DFT results

crystal & space group & system & functional & surface formation energy [J m⁻²] \\
\hline
CaMgS2 & Cmcm & (001) surface, 8.2 Å film & DFT (PBEsol) & 0.38 \\